First-principles data

crystal & space group & method & mean distance from the La site to its 8 nearest neighbours [Å] \\
\hline
TaLaO$_4$ & P2/c & PBEsol & 2.491 \\